DFT results

lithium titanyl arsenate (space group Pnma) by r2SCAN => K_0 101 GPa
Cu2Mg22MnO28 (space group C2/m) by r²SCAN+U (remark: the magnetic order is undecided) => largest local moment 2.63 μ_B, spontaneous magnetization 0.00 T, energetic preference for ferromagnetism over the lowest-lying alternative ordering -2 meV per magnetic atom
KReN2 (space group Cmce) by HSE06 => calculated electronic band gap 0.00 eV
Cd2SF2 (space group P-3m1) by r2SCAN => electronic dielectric permittivity ε_el (r2SCAN meta-GGA) 4.85